Q: What does BLYP give for LaNiAu2 in Cmcm?
A: The density of states within about 0.2 eV of the Fermi level is 0.520 states/eV per atom.

Task: estimate the HSE06+D3(BJ) result for the point defect As_{Te} (site 1 of 4) in HfTiSe2Te2 in P3m1 (site fraction 1/12).
Answer: density of states within about 0.4 eV of the Fermi level 0.220 states/eV per atom

Task: estimate the PBEsol result for the ordered Cs0.8K0.2Au (110) surface in P4/mmm (thickness t = 5.9 Å).
Answer: surface energy 0.18 J/m2

Task: estimate the PET-OMat-S (machine-learned potential) result for a neutral S vacancy (next to 2 Re) in Re3SnS4Te4 in R3m (24-atom cell, from the pure elements).
Answer: formation energy 2.43 eV

Q: What does LDA give for the RbAu3Si (11-20) surface in R3m (thickness t = 6.8 Å)?
A: The ionization energy is 4.06 eV.

Q: What does r2SCAN give for Co substituting for Ru in Mg3Ru2Ga3 in P-62m (1 in 6)?
A: The substitution energy is 0.76 eV.

Task: estimate the PBEsol result for ordered Al0.5In0.5S in Pmn2_1.
Answer: density 3.956 g/cm³, mean distance to the nearest neighbour 2.354 Å, lattice constant a 3.749 Å, lattice constant b 4.508 Å, lattice constant c 10.23 Å and mean distance from In to its 4 nearest neighbours 2.605 Å

Task: estimate the r2SCAN result for InCrO3 in R-3.
Answer: net magnetic moment 0.60 μB/atom